DFT results

## the gas-phase dissociative ionization e⁻ + SiHFClI → SiHFI + Cl⁺ + 2 e⁻
r²SCAN-D4//ωB97X-D3(BJ) results
remark: not checked against measurements
thermodynamic threshold energy at 0 K: 17.66 eV

## a-InGaZnO (In:Ga:Zn = 2:3:1), O atom (bonded to 2 In and 1 Ga; 3.16 Å from the defect) (the lower in coupling of 2 such) at interstitial H (charge +1; as a hydroxyl; nearest metals In at 2.7 Å, In at 2.8 Å, In at 2.9 Å, In at 2.9 Å and In at 3.0 Å)
LAK on r²SCAN geometries results
remark: such values missed their lab check; a learned potential made the glass
nuclear quadrupole coupling constant C_Q of ¹⁷O: 5.06 MHz

## diamond cubic silicon, Ge-Si pair (Ge_Si–Si_i), charge -1, spin 1/2, about Cs symmetry, nucleus: Ge with 4 Si at 2.34 to 2.53 Å, part of the defect and with the most spin
r²SCAN on HSE06 geometries results
remark: probably depends on the cell's size; sensitive to the k-mesh; the isotropic part lacks core polarization
⁷³Ge isotropic HF parameter a: -0.33 MHz
uniaxial part (A∥ − A_iso)/2 of the Ge-73 hyperfine tensor: -7.07 MHz

## near-interface H interstitial in SiO2/Si(110), 5.2 Å into the amorphous SiO2 from interface 2, bonded to 1 O at charge +1, bonded to 1 Si at charge -1
r2SCAN meta-GGA results
remark: one site in one model; one charge is only metastable; its depth differs with its charge; the same calculation in HSE06 missed its lab check
E(+1/-1) − EV, with EV of Si: 0.95 eV

## α-quartz silica (P3221), S-on-O substitution (S_O), charge 0
r2SCAN meta-GGA results
remark: such values missed their lab check
initial-state O 1s core-level shift ΔEB with respect to the perfect crystal for the atom at 2.8 Å from the defect centre: -0.06 eV
initial-state O 1s core-level binding-energy shift relative to the perfect crystal (single atom 2.9 Å from the defect center, lower value of the 2 inequivalent sites at that distance): 0.01 eV
initial-state chemical shift of the oxygen 1s binding energy, referenced to the perfect lattice, for the atom with the higher value of 2 distinct kinds lying 2.9 Å from the centre of the defect: 0.09 eV
mean initial-state O 1s binding energy shift from the pristine crystal for 2 atoms at 3.1 Å from the defect centre, 3rd highest in value of 3 inequivalent sets there: -0.04 eV
initial-state O 1s core-level binding-energy shift relative to the perfect crystal, averaged over 3 atoms 3.1 Å from the defect center (2nd highest value among 3 site types at that distance): 0.04 eV
initial-state O 1s BE shift vs. pristine bulk (one atom at 3.1 Å from the defect center, highest-valued of 3 distinct environments there): 0.19 eV

## polar orthorhombic (Pca21) HfO2 with Lu on 6.25% of the cation sites and Nb on 6.25% of the cation sites, stress-free, one quasi-random Hf28Lu2Nb2O64 cell, single domain, axis 1 the long one and 3 along the polarization as counted from fluorite
r2SCAN meta-GGA results
remark: not checked against measurements
piezo coefficient d33: -1.5 pm/V
piezo coefficient d31: -4.4 pm/V
piezo coefficient d32: -1.8 pm/V
piezo coefficient d15: -3.5 pm/V
piezo coefficient d24: 7.3 pm/V
effective thin-film piezoelectric constant d33,f, clamped in plane, along c: -3.24 pm/V

## isolated neutral Se–Nb diatomic system, lowest electronic state found
scalar-relativistic r²SCAN results
energy gap between the two lowest electronic configurations found at 1.3 Å: 0.33 eV
energy gap between the two lowest electronic configurations found at 1.5 Å: 0.84 eV
energy gap between the two lowest electronic configurations found at 1.6 Å: 0.72 eV
energy gap between the two lowest electronic configurations found at 1.8 Å: 0.75 eV
energy gap between the two lowest electronic configurations found at 2 Å: 0.93 eV

## H2PO4⁻ attack on a WO2(OH)-OWO2OH cluster representing WO3 with W–O bond rupture in aqueous medium, 3 further explicit waters, etchant at 1 mol/L, a path on which the metal first binds the new group
r²SCAN-D4/SMD//B3LYP-D4 results
remark: this method missed its lab check; in ωB97M-V/SMD it lies below a neighboring minimum, so is no barrier from that side; includes the metal's uptake of water; the metal may hold too few waters; forms with a further bridge, which can be much lower, were left out
relative Gibbs energy of TS1 (W-O bond forming and H transfer, 25 °C, separated reactants taken as zero): -43.8 kJ mol⁻¹

## gaseous GaCl(OiPr)⁺, singlet, cation of: chloro(isopropoxo)gallium
ωB97X-D3(BJ) results
remark: the ion is at best metastable
zero-point energy correction: 2.715 eV

## Hf(NMe2)4 adsorbed on TiN(111), with a full layer of O in the places of the next N, coverage 0.68 per nm², intact
vdW-DF2 results
remark: an idealized termination; a bond of the surface opens
minimum N-Ti distance between adsorbate N and surface Ti: 2.10 Å

## TiO2:Al,Ta (rutile, 1 Al_Ti + 1 Ta_Ti in 8 f.u.), lowest arrangement found, (001) film at 0% biaxial strain, space group Cm, the ideal rutile cell's axes a ≤ b
DFT (PBEsol) results
remark: the same calculation in r2SCAN+rVV10 missed its lab check; the cell is polar, so this may be a frozen ferroelectric's response; r2SCAN+rVV10 missed a lab check of how strain shifts anatase's soft mode; undoped rutile TiO2 comes out much too soft
soft-mode wavenumber along a: 80 cm^-1
soft-mode frequency ωs in the b direction: 80 cm^-1
polar soft-mode frequency ωSM along c: 111 cm^-1
fractional soft-mode contribution to ε_ion along a: 0.13
fractional soft-mode contribution to ε_ion along b: 0.13
Δε_soft/ε_ion along c: 0.17

## short-circuited Al(111)/wurtzite Zn0.67Mg0.33O(0001)/Al(111) capacitor, 8 cation planes thick, ordered alloy with zigzag chains of the rarer cation, fcc Al strained to fit the film, single domain
r²SCAN+rVV10 results
remark: this method missed its lab check; an electrode reconstructed; an interface reacted; carriers spilled into the film in r2SCAN+rVV10, so barriers and fields reflect a pinned band edge, not the interface; includes any change in the interface's bonding
ΔφBn on switching P from pointing toward the electrode to pointing away from it: 0.01 eV
ΔφBn on switching P from pointing toward the electrode to pointing away from it, scaled to the thick-film limit: 0.01 eV
effective electrode screening length (λ_eff): 0.001 Å

## ordered Hf0.5Zr0.5O2 (Pc), Ga-H pair (Ga_Hf–H_i), polar orthorhombic phase, Hf and Zr in alternate (001) planes, charge 0, C1 symmetry, local vibrational mode: the highest of 2, mainly a stretch of O-H
r2SCAN meta-GGA results
harmonic frequency shift on replacing the defect's hydrogen with deuterium: -944.4 cm^-1
harmonic isotopic frequency ratio ω_H/ωD (D substituted for the H atom of the defect): 1.375
¹⁶O → ¹⁸O isotope shift of the harmonic frequency for an O atom 0.98 Å from the defect H atom: -10.8 cm^-1

## a-InGaZnO (In:Ga:Zn = 5:1:6), O atom (bonded to 1 In, 1 Ga and 1 Zn; 3.28 Å from the defect) at an O vacancy (charge 0; the missing O was bonded to 2 In and 2 Zn; nearest metals In at 1.6 Å, Zn at 1.8 Å, Zn at 2.1 Å, In at 2.3 Å and Ga at 3.7 Å)
r2SCAN meta-GGA results
remark: not checked against measurements; a learned potential made the glass; with the core hole its sign may differ
initial-state O 1s binding energy relative to the average for oxygen in the defect-free film: -0.35 eV
initial-state O 1s core-level shift (CLS) from the same atom's binding energy in the pristine structure: 0.21 eV

## MoSi2 (molybdenum disilicide) (I4/mmm), free-standing 0.95 nm diameter [110] nanowire, 24 atoms per repeat, as Mo8Si16, 300 K, current along the wire
PBEsol + non-self-consistent spin-orbit coupling on rescaled r²SCAN geometries results
remark: not checked against measurements; partly reconstructed from the ideal cut; functionals differ widely on its moments; the k-mesh may miscount a channel
ballistic conductance: 3.83 G₀
conductance per unit cross-section in the ballistic limit: 0.421 ×10¹⁵ S/m²
conductance per unit cross section relative to bulk in the ballistic limit: 3.48
σ/σ_bulk (same constant τ): 1.31

## gaseous SiMe(OH), name: hydroxo(methyl)silicon
CCSD(T)//ωB97X-D3(BJ) results
remark: not checked against measurements; more diffuse functions might bind the anion more; the ion is at best metastable
EA_ad: 0.03 eV
vertical detachment energy of the anion: 0.13 eV